DFT results

CaRb₂I₃Cl in Immm by HSE06 → calculated bandgap 4.88 eV
Co₉Ti₂Ta in P3̄m1 by HSE06 → formation energy per atom 0.21 eV/atom
tin monophosphide in C2/m by r²SCAN+rVV10 → mean bond length at the P site for 3-fold coordination 2.554 Å
ordered AlP₀.₂₅As₀.₇₅ in Amm2 by HSEsol → calculated minimum direct band gap 2.004 eV
AuK₅O₂S in P4/mmm by MACE-MPA-0+D3(BJ) (machine-learned potential) → formation energy per atom -1.17 eV/atom
TaScMg₂O₆ in R3, +1.5% biaxial strain in the (0001) plane by HSE06 → calculated minimum direct band gap 6.226 eV
Zn₂Ti in P6̄2m by PBEsol → arithmetic mean of the Voigt and Reuss shear moduli 70.03 GPa, polycrystalline Young's modulus (Hill) 175.9 GPa, single-crystal elastic constant C11 209.6 GPa, single-crystal elastic constant C12 61.40 GPa, single-crystal elastic constant C13 96.94 GPa, single-crystal elastic constant C33 152.3 GPa
SnHfO₄ in I4̄m2, +0.8% biaxial strain in the (110) plane by PET-OMAD-S (machine-learned potential) → energy relative to the unstrained structure 0.994 meV/atom, mean in-plane stress σ∥ (positive = tensile) 1.408 GPa
RbCl2 in I4/mmm by PBEsol → volume per atom 34.1 Å^3/atom
PtNa₂S₂ in Immm by r²SCAN+SOC → calculated minimum direct band gap 1.697 eV
Pt₂Zr₄CN in P3̄m1 by WC → DOS within ~0.2 eV of EF 0.709 states/eV per atom
Zr2PdAl2 in P4/mbm by N12 → formation energy per atom -0.63 eV/atom
Ac₂NOBr in P3m1 by r2SCAN → frequency of the highest optical mode at Γ in the computed cell 502.2 cm-1
Zr₃MgN in Pmmm by r²SCAN+rVV10 → volume per atom 19.0 Å^3/atom
CuKSe in Cmcm by OFR2 → calculated minimum direct band gap 2.154 eV
PbSiO₄ in C222₁, on the lattice of SnSiO4 by PBEsol+U → calculated bandgap 1.52 eV
NaAgCaSnS4 in I-4 by PBEsol → electron band mass 0.34 m_0
InMoCa₂N in P4/mmm by PBEsol → single-crystal elastic constant C13 64.80 GPa, single-crystal elastic constant C33 271.5 GPa, single-crystal elastic constant C44 66.14 GPa, largest single-site spin moment (m_max) 0.580 Bohr magnetons, VRH Poisson's ratio 0.241, vL (polycrystal) 5.310 km/s
Sn₄BeSSe₄ in R3m, on the lattice of BeZn4SSe4 by PBEsol (remark: without LO-TO splitting) → top zone-centre optical mode 398 cm-1
Y₂GeS in I4̄2d by r2SCAN → formation energy per atom -1.21 eV/atom
Y₂SSe₂ in R3̄m by rVV10 → electron band mass 0.60 m_0
CaBaAsBr in R3̄m by PBEsol → formation energy per atom -1.62 eV/atom
α-O in C2/m, at 6 GPa by r2SCAN → net magnetic moment μ 1.00 μ_B/atom
SrCaAs2 in P-6m2 by HISS → volume per atom 28.7 Å^3/atom
CaAuF5 in P-1, +0.5% biaxial strain in the (001) plane by r2SCAN → strain perpendicular to the (001) plane -0.380 %
AgAuMg₂ in Fm3̄m, started as I4/mmm by WC (remark: doubtful: it includes the strain energy of another functional's geometry) → relative energy vs. the Fm3̄m polymorph -2.07 meV/atom
Al₆GaBN₈ in F4̄3m, at 4.5 GPa by PBEsol → frequency of the lowest Γ-point optical mode (negative values denote imaginary frequencies) 180.6 cm-1, orientation-averaged phonon thermal conductivity at 300 K 55.10 W/(m·K), mean phonon thermal conductivity κph at 300 K, excluding phonon-isotope scattering 56.90 W/(m·K)
ZnHgMg₂Te₄ in P3m1 by HSE06 → calculated bandgap 1.48 eV
Zn₄PbSe₂Te₃ in R3m by PBEsol → orientationally averaged effective hole mass (harmonic average) 0.289 m_0
ordered Ga₀.₂Al₀.₈N in I4̄ by HSE06 → calculated bandgap 4.61 eV
AgSnGe in F4̄3m by PBEsol → DOS within ~0.2 eV of EF 0.560 states/eV per atom, single-crystal elastic constant C11 85.85 GPa, single-crystal elastic constant C12 68.68 GPa, single-crystal elastic constant C44 -9.07 GPa
21R-silicon carbide by rVV10 → calculated minimum direct band gap 3.162 eV; vs observed: SiC (3C, F-43m): smallest direct gap = 6.0 eV (298 K)